Computed values

HSE06 run on AsBr₂Ca₃F in No. 123 finished: computed Eg^dir = 2.608 eV
PBE0 run on NbPtIn intermetallic in No. 216 finished: computed Eg^dir = 1.647 eV
DD-PBE0 run on Au2Ga2SeS3 in Cm finished: computed Eg^dir = 2.713 eV
DD-PBE0 run on Cu₃SSe₃Ta in No. 160 finished: computed Eg^dir = 3.175 eV
GW (G0W0@PBE) run on AsF₆NaRb₂ in No. 225 finished: computed Eg^dir = 7.548 eV
LDA run on Al₂BGaN₄ in No. 121, pressure: 6 GPa finished: computed Eg^dir = 3.068 eV
DSH run on AsB₄PSb₂ in No. 160, under uniaxial strain of +1% in the [112̄0] direction, other dimensions fixed finished: computed Eg^dir = 1.866 eV
GW (G0W0@r2SCAN) run on Cd₃SeTe₂ in No. 186 finished: computed Eg^dir = 1.274 eV
HSEsol run on CaBe5As4 in P-3m1 finished: computed Eg^dir = 2.001 eV
HSE06+D3(BJ) run on Ga₄S₂SeTe in No. 160 finished: computed Eg^dir = 1.204 eV, direction-averaged hole mass mh (harmonic mean) = 0.265 m_0, GH = 23.25 GPa, Young's modulus (Voigt–Reuss–Hill average) = 57.87 GPa, stiffness matrix element C11 = 108.8 GPa, stiffness matrix element C12 = 27.68 GPa
HSE06 run on zinc sulfide (ZnS) in No. 186, pressure: 10 GPa finished: computed Eg^dir = 3.811 eV; vs expt.: ZnS (sphalerite, F-43m) at ambient pressure: band gap 3.6 eV
TASK run on Al₄As₃BSb₂ in No. 8, lattice parameters set to Ga₄BAs₃Sb₂ values finished: computed Eg^dir = 1.405 eV